Simulation summary

rhombohedral InGa5Al2As8 [R3m, No. 160], In_Ga^{0} (site 3 of 5), 48-atom cell | HSE06 | theoretical max. energy gap near EF: 1.064 eV | theoretical energy of the lowest unoccupied state relative to the highest occupied state: 1.064 eV
HfSn3S5Se3 [Pm], sheet, 1 layer | SCAN+rVV10 | theoretical E_gap: 0.61 eV